Computed values

Crystal & Symmetry & Case & Method & Remark & Result \\
\hline
wurtzite GaN & P63mc & Cd on Ga's site next to Mg on Ga's site, net spin 2 μB at charge 0 and 1 μB at charge -1 & HSE06 & from an extrapolated curve; such barriers missed their lab check, and real ones can be far lower & classical capture barrier from the configuration-coordinate curves (hole capture at charge -1) 0.01 eV; Marcus capture barrier (hole capture at charge -1) 0.00 eV \\
OH/Si(111) at 1 ML coverage (one OH atop each surface Si) & - & band of the O-H stretch of OH bonded to Si (3 modes per cell) at the reacting site after the step O-H* + HfCl4 → O-HfCl3* + HCl, 1.2 nm² cell & PBEsol & an idealized termination; the product may have lower forms & harmonic wavenumber (intensity-weighted mean) 3666 cm-1 \\
Ru(0001) with one fcc-bound H atom per top-layer Ru atom & - & N atom (in C12H33HfN4, which has no bond to the surface; bonded to 2 C and Hf; one of 3 alike) of reacted Hf(NEtMe)4 (turned into C12H33HfN4 (with H from the slab, with no bond to the surface)), coverage 0.63 per nm² & RPBE ΔSCF on r2SCAN+rVV10 geometries & its lab check passed, but had no case like this; other products may be lower; the hole is probably overscreened in this small cell & core-level N 1s binding energy (from the Fermi level, calibrated to one measured line) 398.95 eV \\
bixbyite In2O3 & - & Tc-on-In substitution (Tc_In), charge +2, spin 1, on the In site with 6 O at a mean 2.19 Å, about C2 symmetry, nucleus: O with 1 Tc at 1.90 Å and 3 In at 2.33 to 2.37 Å, 1.9 Å from the atom with the most spin, mean of 2 alike & HSE06 & - & isotropic ¹⁷O hyperfine coupling a -1.76 MHz; axial ¹⁷O hyperfine coupling b (A∥ = a + 2b) -5.96 MHz; quadrupole coupling eQVzz/h of ¹⁷O -5.06 MHz; field-gradient asymmetry η 0.62; net spin on the atom (in its Voronoi cell) 0.060 electrons; net p spin on the atom (in its PAW sphere) 0.028 electrons \\
hydroxylated (-111) surface of monoclinic HfO2 with 2.3 terminal OH/nm² and 2.3 bridging OH/nm² & - & band of the bend of OH bonded to two Hf (mixed with the motion of the slab's own bonds; the 5th highest in wavenumber of 5 such; one mode per cell) at the reacting site before the step O-H* + RuCp2 → O-Ru(C5H5)* + CpH, 1.3 nm² cell & rev-vdW-DF2 & such values missed their lab check in r2SCAN+rVV10 & harmonic wavenumber 562 cm-1 \\
orthorhombic Hf0.5Zr0.5O2(100) on amorphous SiO2 & - & O atom (bonded to 1 Si at 1.60 Å and 1 Hf at 2.00 Å with an angle of 127°; 2.9 Å from the defect's centre; 1.2 Å into the amorphous SiO2 from the interface) at an O vacancy with added N (charge -1; 0.8 Å into the orthorhombic Hf0.5Zr0.5O2 from the interface) in a stack & HSE06 & one small model of the interface; the alloy is an ordered stand-in & intrinsic-atomic-orbital (IAO) charge of O (ground state) -0.86 e \\
clean TiO2 anatase (101) & - & ordered monolayer of the thiol C6HF5S (R-SH → RS* + H*, R = pentafluorophenyl, H* on a surface anion), 2.07 molecules per nm², 2 per cell & optB88-vdW on rev-vdW-DF2 geometries & not checked against measurements & reaction energy per molecule (from the uncoated surface and the gas, negative if favourable) -1.25 eV \\
AlN & - & H–Zr complex (H_i–Zr_Al), charge -1, spin 1/2, about Cs symmetry, nucleus: N with 4 Al at 1.83 to 1.92 Å, 3.63 Å from the atom with the most spin & HSE06 & - & principal ¹⁴N hyperfine value (smallest in size) 9.45 MHz; principal ¹⁴N hyperfine value (middle in size) 9.61 MHz; principal ¹⁴N hyperfine value (largest in size) 12.1 MHz; core-polarization part of the isotropic ¹⁴N hyperfine coupling -0.51 MHz \\
amorphous oxide of In and Zn in the atomic ratio 1:2 & - & Zn atom (bonded to 4 O at 1.92 to 2.07 Å), defect-free, quenched sample 5 & r²SCAN & such values missed their lab check; a learned potential made the glass & quadrupole coupling C_Q of ⁶⁷Zn 21.4 MHz; field-gradient asymmetry η 0.66 \\
Si2Cl6 adsorbed on Si-terminated Mo3Si(110) precovered with 7.4 Cl per nm² & - & 1.35 nm² cell & optB88-vdW//rev-vdW-DF2 & the same calculation in rev-vdW-DF2 missed its lab check on clean surfaces; it binds differently on the clean surface & change in adsorption energy from the clean surface (positive if weaker) 0.09 eV \\
zinc-blende GaAs & F-43m & Mg on Ga's site next to O on As's site, charge -2, Cs symmetry & PBEsol at r2SCAN's lattice & - & mean distance from O to 2 Ga neighbours (for the defect's O, 64-site cell, one k-point) 1.924 Å; bond length Mg-O (at the defect, 64-site cell, one k-point) 2.009 Å \\
bare Rh(111) & - & Mo atom (in Cl2MoO; bonded to O and 2 Cl, and to 2 Rh of the surface) of reacted MoOCl4 (split into Cl2MoO (on Rh) and 2 × Cl (on Rh)), coverage 1.01 per nm² & r2SCAN ΔSCF on r2SCAN+rVV10 geometries & not checked against measurements; other products may be lower; less sure for a transition metal in a compound & core-level Mo 3d5/2 binding-energy shift (relative to Mo bonded to O and 4 Cl in gaseous MoOCl4, after adding the adsorbate-free surface's work function) -5.62 eV; initial-state part of the Mo 3d5/2 shift (relative to Mo bonded to O and 4 Cl in gaseous MoOCl4, after adding the adsorbate-free surface's work function) -2.23 eV; final-state (screening) part of the Mo 3d5/2 shift (relative to Mo bonded to O and 4 Cl in gaseous MoOCl4, after adding the adsorbate-free surface's work function) -3.39 eV \\
wurtzite AlN(0001) capacitor with shorted RhAl(110) electrodes & - & 8 cation planes thick, CsCl-type RhAl strained to fit the film, abrupt single-domain model, polarized from bottom to top, with one N moved from the film's outermost layer into the electrode at the top interface, one per 83 Å², neutral cell, planes counted from the interface that the polarization points away from & r2SCAN+rVV10 & not checked against measurements; the electrode is strained by up to 6.4% & defect-induced band shift relative to the Fermi level in cation plane 1 -0.01 eV; defect-induced band shift relative to the Fermi level in cation plane 2 -0.04 eV; defect-induced band shift relative to the Fermi level in cation plane 3 -0.07 eV; defect-induced band shift relative to the Fermi level in cation plane 4 -0.10 eV; defect-induced band shift relative to the Fermi level in cation plane 5 -0.13 eV; defect-induced band shift relative to the Fermi level in cation plane 6 -0.16 eV \\
a shorted capacitor of wurtzite Ga0.67Sc0.33N (0001) between Zr(0001) electrodes & - & 8 cation planes thick, ordered alloy with zigzag chains of the rarer cation, hcp Zr strained to fit the film, single domain & r2SCAN+rVV10 & not checked against measurements; an interface reacted & out-of-plane zero-field polarization of the structure in the film's middle (counted from the layered hexagonal structure) 117.9 μC/cm²; out-of-plane strain in the film's middle (relative to the bulk at the same in-plane lattice) 0.3 % \\
amorphous 1:4:1 indium-gallium-zinc oxide & - & O atom (bonded to 3 Ga; 2.94 Å from the defect) at interstitial H (charge -1; as a hydroxyl; nearest metals Zn at 2.4 Å, Ga at 2.5 Å, In at 2.6 Å, Zn at 2.7 Å and Zn at 2.7 Å) & LAK on r2SCAN geometries & such values missed their lab check; a learned potential made the glass; it may ionize in a larger cell; metals trap two of the electrons, and in HSE06 such forms are almost never as stable as charge +1 & quadrupole coupling C_Q of ¹⁷O 5.47 MHz \\
cuprite Cu2O & - & Sc-on-Cu substitution (Sc_Cu) & DD-RSH-CAM & this charge state isn't settled & distance from the Sc atom to its nearest neighbour, O (charge +2) 1.98 Å; displacement of the Sc atom from the lattice site (charge +2) 1.27 Å; distance from the Sc atom to its nearest neighbour, O (charge +1) 1.98 Å; displacement of the Sc atom from the lattice site (charge +1) 1.17 Å; distance from the Sc atom to its nearest neighbour, O (charge 0) 1.99 Å; displacement of the Sc atom from the lattice site (charge 0) 1.21 Å \\
cubic Sc2O3 & Ia-3 & Al on Sc's site next to a vacancy of O, charge 0, on the Sc site with 6 O at 2.12 Å & r²SCAN & such values missed their lab check & initial-state O 1s binding-energy shift from the perfect crystal (mean over 2 atoms 2.0 Å from the defect's centre) 0.02 eV; initial-state O 1s binding-energy shift from the perfect crystal (mean over 2 atoms 2.4 Å from the defect's centre) -0.08 eV; initial-state O 1s binding-energy shift from the perfect crystal (one atom 3.0 Å from the defect's centre) -0.06 eV; initial-state O 1s binding-energy shift from the perfect crystal (one atom 3.2 Å from the defect's centre) 0.05 eV; initial-state O 1s binding-energy shift from the perfect crystal (one atom 3.3 Å from the defect's centre) 0.01 eV; initial-state O 1s binding-energy shift from the perfect crystal (mean over 2 atoms 3.5 Å from the defect's centre) 0.04 eV \\
amorphous 4:2:3 indium-gallium-zinc oxide & - & O atom (neighbours Ga at 1.88 Å (which has 4 O), Zn at 1.97 Å (4 O), Zn at 2.08 Å (4 O), In at 2.18 Å (6 O)), defect-free, quenched sample 5, 1 eV broadening, energy scale calibrated to ZnO's measured peak & r2SCAN with half a core hole & such values missed their lab check; a learned potential made the glass & onset of the O K-edge absorption (where the cross-section reaches 0.25 Mb) 532.56 eV; centroid of the O K-edge absorption (over 528 to 548 eV) 538.92 eV; peak energy of the O K-edge absorption (1st of 3 peaks) 534.6 eV; peak energy of the O K-edge absorption (2nd of 3 peaks) 538.6 eV; peak energy of the O K-edge absorption (3rd of 3 peaks) 543.1 eV \\
Al/Pd(111) (single adatom, B step, triangular microfacet) & - & - & transition-state theory on PBEsol & the same calculation in r2SCAN+rVV10 missed its lab check on barriers; the adatom is metastable, as it's lower once it enters or rearranges the surface; the program warned about an electronic state; the prefactor is assumed, and may be tenfold off & rate per path of descending the step by exchange (25 °C) 4.9e+10 s⁻¹; rate per path of descending the step by exchange (100 °C) 1.2e+11 s⁻¹ \\
Sc–O bond cleavage by F⁻ in the scandium silicate cluster model Sc(OH)2(H2O)-OSi(OH)3 in aqueous solution & - & 3 further explicit waters, etchant at 1 mol/L, a path on which the metal first binds the new group & PBE0-D3(BJ)/SMD//B3LYP-D4 & this method missed its lab check; includes the metal's uptake of water; the metal may hold too few waters; forms with a further bridge, which can be much lower, were left out & Gibbs energy of the product complex relative to the separated reactants (25 °C) -38.2 kJ/mol \\
amorphous Ga-Zn oxide (Ga:Zn = 1:1) & - & O atom (bonded to 2 Ga and 1 Zn at 1.84 to 2.00 Å), defect-free, quenched sample 5 & r²SCAN & such values missed their lab check; a learned potential made the glass & quadrupole coupling C_Q of ¹⁷O 4.32 MHz; field-gradient asymmetry η 0.41 \\
hafnon (HfO4Si) & - & P–N complex (P_Si–N_O), charge 0, atom: Hf with 1 N at 2.11 Å and 7 O at 2.12 to 2.30 Å, 2.1 Å from the defect & r²SCAN & - & Bader charge of Hf (ground state) 2.70 e; change in the Bader charge of Hf (from the perfect crystal) -0.04 e \\
TaAs & I41md & free-standing 0.59 nm thick (001) film, 4 atomic layers, unlike faces with the top one Ta-terminated, with 8.4 H atoms/nm² adsorbed in an ordered layer on the top face & PBEsol on rescaled r2SCAN geometries & not checked against measurements & adsorption energy per H atom (against ½ H2, negative if bound, without zero-point energy) -1.14 eV \\
Mg substituting for one Mo atom at a depth of 1.2 Å in Si-terminated hexagonal MoSi2(10-11) & - & Mg relaxes off the site & r2SCAN+rVV10 on rescaled rev-vdW-DF2 geometries & the same calculation in rev-vdW-DF2 missed its lab check on pure metals & substitution energy (Mg taken from solid Mg, Mo returned to solid Mo) 1.37 eV; segregation energy (from the like site 4.6 Å deep, negative if this site is favored) -1.45 eV \\
Si dangling bond with three N back-bonds plus an added Br atom near the interface between SiO2 and Si3N4 & - & 6.8 Å into the amorphous Si3N4 from interface 1 & HSE06 & one site in one model; a metastable level; a lower structure may be missing; the passivant doesn't stay bonded at the defect; the defect moves or rebonds away from this site; a nearby site is lower; a lower state of another sort isn't counted; its rebonding leaves an atom further out short of a bond; this method missed its lab check & transition level above valence band of amorphous Si3N4 (+2/+1) 1.24 eV \\
amorphous oxide of In and Zn in the atomic ratio 1:3 & - & Zn atom (bonded to 4 O at 1.91 to 2.07 Å), defect-free, quenched sample 5 & HSE06 on r2SCAN geometries & such values missed their lab check; a learned potential made the glass; the sign means little, as η is near 1 & quadrupole coupling C_Q of ⁶⁷Zn 13.5 MHz \\
near-interface V_O, amorphous SiO2 on 1L MoS2 & - & 4.0 Å into the amorphous SiO2 from interface 2, at a site bonded to 2 Si & r2SCAN+rVV10 & one site in one model; shallow levels aren't counted & stable charge across the gap of monolayer MoS2 0.00 e \\
Ta + Pb system (two neutral atoms in free space) & - & lowest electronic state found, classical scattering by the repulsive part of the potential, by centre-of-mass energy & scalar-relativistic Hartree-Fock & not checked against measurements & momentum-transfer cross section (at 100 eV) 6.08 Å²; momentum-transfer cross section (at 300 eV) 3.92 Å²; momentum-transfer cross section (at 1000 eV) 2.29 Å²; momentum-transfer cross section (at 3000 eV) 1.33 Å² \\
rutile TiO2 with 2 Al for Ti and 1 Mo for Ti in 16 formula units & - & lowest arrangement found, stress-free, space group Fmm2, the ideal rutile cell's axes a ≤ b, single domain at 0 K and fixed strain & LDA & the same calculation in r2SCAN+rVV10 missed its lab check; functionals disagree on whether it's polar; undoped rutile TiO2 comes out much too soft & lowest principal static permittivity 117; middle principal static permittivity 184; highest principal static permittivity 219 \\
As-site-doped AlAs (F-43m) with 3.4×10²⁰ Si atoms per cm³ (1.56% of that sublattice) & - & periodic array of neutral dopants, at the undoped r2SCAN lattice, no spin-orbit coupling & r²SCAN & not checked against measurements; its carriers are neither clearly free nor bound & band velocity relative to the undoped band's (corrected for the array's band folding, valence band, at the level that one hole per dopant would reach) 0.85; spectral weight kept by the unfolded band (valence band, at the level that one hole per dopant would reach) 66 %; share of the band on Si (valence band, at the level that one hole per dopant would reach) 10 %; share of the band on the replaced atom before doping (valence band, at the level that one hole per dopant would reach) 1.3 % \\
isolated Cr adatom on clean m-ZrO2(-111) & - & - & HSE06//r2SCAN+rVV10 & the same calculation in r2SCAN+rVV10 missed its lab check on barriers; assumes that the spin changes freely along the path & hopping diffusion barrier in the easiest direction 0.618 eV \\
monoclinic Ga2O3 & - & F–Be complex (F_O–Be_Ga), charge +1, spin 1/2, on the Ga site with 4 O at a mean 1.84 Å and the O site with 3 Ga at a mean 1.91 Å, about C1 symmetry, nucleus: Be with 3 O at 1.59 to 1.74 Å and 1 F at 1.71 Å, part of the defect, 1.74 Å from the atom with the most spin & DD-PBE0 on HSE06 geometries & - & isotropic ⁹Be hyperfine coupling a 2.64 MHz; axial ⁹Be hyperfine coupling b (A∥ = a + 2b) -1.22 MHz; quadrupole coupling eQVzz/h of ⁹Be -0.95 MHz; net spin on the atom (in its Voronoi cell) -0.006 electrons \\